First-principles data

| Compound | Symmetry | System | Theory | Remark | Result |
|---|---|---|---|---|---|
| GeSi<sub>5</sub> | Pmm2 | - | GGA-PBEsol | - | calculated widest gap near the Fermi level 0.348 eV; calculated gap between filled and empty levels 0.348 eV |
| Y2CdGe2 | P4/mbm | Hg substituting for Cd, 1 in 6 | HSE | - | substitution energy 0.16 eV |
| Pt<sub>2</sub>RhRu<sub>5</sub> | P3m1 | - | r²SCAN | - | volume 14.0 Å³ per atom |
| NiRh<sub>2</sub>Ta(100) | I4/mmm | 5.8 Å thick layer | mBEEF | - | density of states within about 0.2 eV of the Fermi level 0.866 states/eV per atom |
| Li<sub>2</sub>Se<sub>2</sub>Sr(11-20) | P-3m1 | 12.9 Å thick layer | SG4 | - | surface energy 0.57 J/m² |
| CdZnO2 | I-42d | - | HISS | - | calculated widest gap near the Fermi level 2.279 eV; calculated gap between filled and empty levels 2.279 eV |
| Ag<sub>2</sub>PdY<sub>3</sub> | P-3m1 | Pd-site Cd, 1/6 substitution | PET-OMAD-S (machine-learned potential) | - | substitution energy 0.91 eV |
| distrontium cuprate (Sr<sub>2</sub>CuO<sub>3</sub>) | Immm | Sr-site Pb, 1/10 substitution | GGA-PBEsol | - | density of states within about 0.4 eV of the Fermi level 0.128 states/eV per atom |
| NbGe2 | P6422 | Ti substituting for Nb, 1 in 9 | AM05 | doubtful: it includes the strain energy of another functional's geometry | substitution energy -0.36 eV |
| Ir<sub>5</sub>PZr | P4/mmm | neutral antisite Ir on the Zr sublattice, simulation box of 28 atoms | DFT-LDA | - | density of states within about 0.4 eV of the Fermi level 0.652 states/eV per atom |
| HfS<sub>3</sub>Se<sub>7</sub>Sn<sub>4</sub> | P3m1 | neutral vacancy on the Se sublattice (site 7 of 7), simulation box of 45 atoms | r2SCAN+D3(BJ) | - | mean outward shift of the defect site's first shell of neighbours 0.062 Å; largest shift of a host atom 0.577 Å |
| AsBiHg(11-20) | P3m1 | 8.2 Å thick layer | HSE | doubtful: this k-mesh is coarse for a metal | ionization energy 4.66 eV |